DFT results

When monoclinic Mo2PtSe6 (C2/m, No. 12) is calculated with DFT (LDA) (remark: doubtful: it includes the strain energy of another functional's geometry), the formation energy from the elements is -0.45 eV/atom.